{"formula": "tetragonal ThCr2Si2", "sg": "I4/mmm", "xc": "r2SCAN meta-GGA", "σ_abs/V for a small spherical nanoparticle in water at λ = 400–700 nm [μm²/μm³]": 11, "σ_abs/V for a small spherical nanoparticle in water at λ = 700–1350 nm [μm²/μm³]": 3.4}
{"formula": "tetragonal LaPtGa6", "sg": "P4/mmm", "xc": "r2SCAN meta-GGA", "σ_abs/V for a small spherical nanoparticle in water at λ = 400–700 nm [μm²/μm³]": 12, "σ_abs/V for a small spherical nanoparticle in water at λ = 700–1350 nm [μm²/μm³]": 5.0}
{"formula": "tetragonal Y5AgSi2", "sg": "I4/mcm", "xc": "r2SCAN meta-GGA", "σ_abs/V for a small spherical nanoparticle in water at λ = 400–700 nm [μm²/μm³]": 25, "σ_abs/V for a small spherical nanoparticle in water at λ = 700–1350 nm [μm²/μm³]": 7.1}
{"formula": "orthorhombic Mg5Zn6", "sg": "Cmmm", "xc": "r2SCAN meta-GGA", "σ_abs/V for a small spherical nanoparticle in water at λ = 400–700 nm [μm²/μm³]": 6.4, "σ_abs/V for a small spherical nanoparticle in water at λ = 700–1350 nm [μm²/μm³]": 2.6}
{"formula": "hexagonal FeCu3", "sg": "P-6m2", "xc": "r2SCAN meta-GGA", "σ_abs/V for a small spherical nanoparticle in water at λ = 400–700 nm [μm²/μm³]": 18, "σ_abs/V for a small spherical nanoparticle in water at λ = 700–1350 nm [μm²/μm³]": 4.5}
{"formula": "La5RuPb3", "sg": "P63/mcm", "xc": "r2SCAN meta-GGA", "σ_abs/V for a small spherical nanoparticle in water at λ = 400–700 nm [μm²/μm³]": 15, "σ_abs/V for a small spherical nanoparticle in water at λ = 700–1350 nm [μm²/μm³]": 5.7}
{"formula": "orthorhombic Ca3Cu4Ge4", "sg": "Immm", "xc": "r2SCAN meta-GGA", "σ_abs/V for a small spherical nanoparticle in water at λ = 400–700 nm [μm²/μm³]": 23, "σ_abs/V for a small spherical nanoparticle in water at λ = 700–1350 nm [μm²/μm³]": 10}
{"formula": "tetragonal BaMg4Au2", "sg": "P4_2/mnm", "xc": "r2SCAN meta-GGA", "σ_abs/V for a small spherical nanoparticle in water at λ = 400–700 nm [μm²/μm³]": 18, "σ_abs/V for a small spherical nanoparticle in water at λ = 700–1350 nm [μm²/μm³]": 3.9}
{"formula": "hexagonal BaTaSe3", "sg": "P6_3/mmc", "xc": "r2SCAN+rVV10", "σ_abs/V for a small spherical nanoparticle in water at λ = 400–700 nm [μm²/μm³]": 13, "σ_abs/V for a small spherical nanoparticle in water at λ = 700–1350 nm [μm²/μm³]": 6.4}
{"formula": "tetragonal Nb4NiAs", "sg": "P4/mcc", "xc": "r2SCAN meta-GGA", "σ_abs/V for a small spherical nanoparticle in water at λ = 400–700 nm [μm²/μm³]": 11, "σ_abs/V for a small spherical nanoparticle in water at λ = 700–1350 nm [μm²/μm³]": 3.1}
{"formula": "tetragonal Sn3Sb", "sg": "P4/mmm", "xc": "r2SCAN+rVV10", "σ_abs/V for a small spherical nanoparticle in water at λ = 400–700 nm [μm²/μm³]": 4.7, "σ_abs/V for a small spherical nanoparticle in water at λ = 700–1350 nm [μm²/μm³]": 1.0}
{"formula": "MgInSn2", "sg": "P4/mmm", "xc": "r2SCAN meta-GGA", "σ_abs/V for a small spherical nanoparticle in water at λ = 400–700 nm [μm²/μm³]": 5.5, "σ_abs/V for a small spherical nanoparticle in water at λ = 700–1350 nm [μm²/μm³]": 1.4}
{"formula": "Y2MoC2", "sg": "P42/mnm", "xc": "r2SCAN meta-GGA", "σ_abs/V for a small spherical nanoparticle in water at λ = 400–700 nm [μm²/μm³]": 16, "σ_abs/V for a small spherical nanoparticle in water at λ = 700–1350 nm [μm²/μm³]": 5.9}
{"formula": "tetragonal Pd5HgP", "sg": "P4/mmm", "xc": "r2SCAN meta-GGA", "σ_abs/V for a small spherical nanoparticle in water at λ = 400–700 nm [μm²/μm³]": 17, "σ_abs/V for a small spherical nanoparticle in water at λ = 700–1350 nm [μm²/μm³]": 5.0}
{"formula": "tetragonal MgPd5Au2", "sg": "I4/mmm", "xc": "r2SCAN meta-GGA", "σ_abs/V for a small spherical nanoparticle in water at λ = 400–700 nm [μm²/μm³]": 21, "σ_abs/V for a small spherical nanoparticle in water at λ = 700–1350 nm [μm²/μm³]": 4.4}
{"formula": "tetragonal PaAs2", "sg": "P4/nmm", "xc": "r2SCAN meta-GGA", "σ_abs/V for a small spherical nanoparticle in water at λ = 400–700 nm [μm²/μm³]": 12, "σ_abs/V for a small spherical nanoparticle in water at λ = 700–1350 nm [μm²/μm³]": 4.2}
{"formula": "tetragonal Ta5Se2", "sg": "I4/mmm", "xc": "r2SCAN+rVV10", "σ_abs/V for a small spherical nanoparticle in water at λ = 400–700 nm [μm²/μm³]": 15, "σ_abs/V for a small spherical nanoparticle in water at λ = 700–1350 nm [μm²/μm³]": 5.2}
{"formula": "hexagonal Zr4C2BiAs", "sg": "P-6m2", "xc": "r2SCAN meta-GGA", "σ_abs/V for a small spherical nanoparticle in water at λ = 400–700 nm [μm²/μm³]": 18, "σ_abs/V for a small spherical nanoparticle in water at λ = 700–1350 nm [μm²/μm³]": 4.8}
{"formula": "cubic Y12Rh6In", "sg": "Im-3", "xc": "r2SCAN meta-GGA", "σ_abs/V for a small spherical nanoparticle in water at λ = 400–700 nm [μm²/μm³]": 16, "σ_abs/V for a small spherical nanoparticle in water at λ = 700–1350 nm [μm²/μm³]": 5.0}
{"formula": "SrLaMg4", "sg": "F-43m", "xc": "r2SCAN meta-GGA", "σ_abs/V for a small spherical nanoparticle in water at λ = 400–700 nm [μm²/μm³]": 29, "σ_abs/V for a small spherical nanoparticle in water at λ = 700–1350 nm [μm²/μm³]": 3.9}
{"formula": "monoclinic Ta2RhPt6", "sg": "C2/m", "xc": "r2SCAN meta-GGA", "σ_abs/V for a small spherical nanoparticle in water at λ = 400–700 nm [μm²/μm³]": 9.3, "σ_abs/V for a small spherical nanoparticle in water at λ = 700–1350 nm [μm²/μm³]": 3.1}
{"formula": "tetragonal La10Ge4N3", "sg": "I4/mmm", "xc": "r2SCAN meta-GGA", "σ_abs/V for a small spherical nanoparticle in water at λ = 400–700 nm [μm²/μm³]": 16, "σ_abs/V for a small spherical nanoparticle in water at λ = 700–1350 nm [μm²/μm³]": 8.5}
{"formula": "YZr2Pb", "sg": "Cmcm", "xc": "r2SCAN meta-GGA", "σ_abs/V for a small spherical nanoparticle in water at λ = 400–700 nm [μm²/μm³]": 15, "σ_abs/V for a small spherical nanoparticle in water at λ = 700–1350 nm [μm²/μm³]": 4.8}
{"formula": "monoclinic Pd2Cu5Au5", "sg": "C2/m", "xc": "r2SCAN meta-GGA", "σ_abs/V for a small spherical nanoparticle in water at λ = 400–700 nm [μm²/μm³]": 24, "σ_abs/V for a small spherical nanoparticle in water at λ = 700–1350 nm [μm²/μm³]": 4.1}
{"formula": "cubic LaYIn2", "sg": "Fm-3m", "xc": "r2SCAN meta-GGA", "σ_abs/V for a small spherical nanoparticle in water at λ = 400–700 nm [μm²/μm³]": 16, "σ_abs/V for a small spherical nanoparticle in water at λ = 700–1350 nm [μm²/μm³]": 3.6}
{"formula": "orthorhombic Nb2Ni3Ga", "sg": "Fmmm", "xc": "r2SCAN meta-GGA", "σ_abs/V for a small spherical nanoparticle in water at λ = 400–700 nm [μm²/μm³]": 9.8, "σ_abs/V for a small spherical nanoparticle in water at λ = 700–1350 nm [μm²/μm³]": 3.6}
{"formula": "orthorhombic BaCaSn3", "sg": "Cmcm", "xc": "r2SCAN meta-GGA", "σ_abs/V for a small spherical nanoparticle in water at λ = 400–700 nm [μm²/μm³]": 14, "σ_abs/V for a small spherical nanoparticle in water at λ = 700–1350 nm [μm²/μm³]": 7.5}
{"formula": "LaNi2In5", "sg": "Immm", "xc": "r2SCAN meta-GGA", "σ_abs/V for a small spherical nanoparticle in water at λ = 400–700 nm [μm²/μm³]": 13, "σ_abs/V for a small spherical nanoparticle in water at λ = 700–1350 nm [μm²/μm³]": 4.9}
{"formula": "L12 Co3Al", "xc": "r2SCAN meta-GGA", "σ_abs/V for a small spherical nanoparticle in water at λ = 400–700 nm [μm²/μm³]": 19, "σ_abs/V for a small spherical nanoparticle in water at λ = 700–1350 nm [μm²/μm³]": 4.1}
{"formula": "tetragonal Nb2Te", "sg": "P4/nmm", "xc": "r2SCAN+rVV10", "σ_abs/V for a small spherical nanoparticle in water at λ = 400–700 nm [μm²/μm³]": 12, "σ_abs/V for a small spherical nanoparticle in water at λ = 700–1350 nm [μm²/μm³]": 4.2}
{"formula": "orthorhombic CaPd4P2", "sg": "Cmmm", "xc": "r2SCAN meta-GGA", "σ_abs/V for a small spherical nanoparticle in water at λ = 400–700 nm [μm²/μm³]": 21, "σ_abs/V for a small spherical nanoparticle in water at λ = 700–1350 nm [μm²/μm³]": 5.6}
{"formula": "Ag2In2Ga", "sg": "C2/m", "xc": "r2SCAN meta-GGA", "σ_abs/V for a small spherical nanoparticle in water at λ = 400–700 nm [μm²/μm³]": 8.7, "σ_abs/V for a small spherical nanoparticle in water at λ = 700–1350 nm [μm²/μm³]": 2.2}